formula & symmetry & theory & unscreened plasma energy of free electrons [eV] & least unscreened plasma energy over polarisations [eV] & lowest plasmon [eV] & plasmonic quality −ε1/ε2 at 633 nm & sunlight absorbed by an opaque piece [%] & daylight through a 10 nm film [%] \\
\hline
RuHf$_{2}$Si$_{2}$ & #71 & DFT-r2SCAN & 3.64 & 2.76 & 19.96 & 0.10 & 44 & 27 \\